| Formula | Space group | System | Functional | Remark | Result |
|---|---|---|---|---|---|
| hydroxylated wurtzite ZnO(10-10), with 3.0 terminal OH, 3.0 bridging OH and 3.0 H2O per nm² | - | etch step *Zn + *OH + HF(g) + H2O(g) → *Zn-F + H2O(g) + H2O(g) (HF turning OH into H2O, with H2O as the proton's relay), A_cell = 1.34 nm² | r2SCAN+rVV10 | not checked against measurements | ΔE_ads of the co-adsorbed reactant pair (negative if favorable) -1.43 eV; ΣE(isolated products) − ΣE(isolated reactants) -0.34 eV; energy of reaction from infinitely separated reactants to surface-bound products prior to desorption -1.50 eV; combined desorption energy of the two volatile products 1.16 eV |
| monoclinic ZrO2 | - | palladium on the zirconium site (PdZr), spin magnetic moments of 1 and 0 μB in charge states +1 and 0, respectively | r2SCAN + one-dimensional multiphonon theory with HSE06 coupling | the same atoms are lower as another defect; the host also self-traps holes; from an extrapolated curve; such values missed their lab check badly, and real capture can be far faster | direct multiphonon-emission cross section for valence-band hole capture at 300 K, q = 0 5e-18 cm² |
| non-crystalline Ga-Zn oxide of metal composition Ga:Zn = 1:5 | - | Zn atom (bonded to 4 O; 3.46 Å from the defect) at interstitial H (charge -1; as H on metal; nearest metals Zn at 1.6 Å, Zn at 1.8 Å, Zn at 3.0 Å, Zn at 3.0 Å and Zn at 3.2 Å) | DFT-r2SCAN | not checked against measurements; a learned potential made the glass; usually not the lowest form at this charge; without the cell's charged background, about 0.2 eV higher per unit of positive charge; with the core hole its sign may differ | Zn 1s XPS binding energy shift (initial-state approximation) referenced to the mean of all Zn sites in the defect-free film -0.09 eV; initial-state Zn 1s core-level shift (CLS) from the same atom's binding energy in the pristine structure 0.00 eV |
| wurtzite GaN | P63mc | Be on Ga's site next to P on N's site, charge +1, atom: P with 1 N at 1.89 Å, 1 Be at 2.14 Å and 3 Ga at 2.24 to 2.49 Å, part of the defect | PBEsol ΔSCF on r2SCAN geometries | such values missed their lab check, which had only other elements | P 2p binding energy minus that of phosphorus substituting for gallium in charge state +2 -4.12 eV |
| Al2Pt | Fm-3m | vacancy-assisted tin migration, substituting for Al, as a complex with a vacant Al site | DFT-r2SCAN | - | Bader atomic charge of tin in the transition-state configuration 0.63 e; m_Sn at the TS 0 Bohr magnetons; transition-state relaxation volume 2.9 Å^3; nearest tin-platinum distance at the transition state 2.53 Å; nearest tin-aluminum distance at the transition state 3.07 Å |
| SiH2I on Si-precovered (13.4 nm⁻²) Ni-terminated δ-Ni2Si(100), b<a<c | - | slab cell with a surface area of 1.05 nm² | RPBE//rev-vdW-DF2 | the same calculation in rev-vdW-DF2 missed its lab check on clean surfaces; the surface itself rearranges; a pose with a barely broken bond is lower; an adsorbed state may be short-lived | ΔΔE_ads vs. clean surface (positive = weaker binding) 0.97 eV |
| rock salt MgO | - | scandium–hydrogen defect pair (Sc_Mg–H_i), charge 0, C3v symmetry, local vibrational mode: the 2nd highest of 2, 2-fold degenerate | PBEsol at r2SCAN's lattice | - | vibrational frequency in the harmonic approximation 1564 cm⁻¹ |
| aqueous [Hg(C2H4NO2)(OH)(H2O)] | - | distorted seesaw, singlet, ligand bound by 1 amine N and 1 carboxyl O; ligand, in any protonation state: glycinate | B3LYP-D4/C-PCM with no outer waters | - | distance from the most positive H to its bonded O atom 0.970 Å; zero-point energy (ZPE) 276.6 kJ/mol; ligancy of Hg 4 |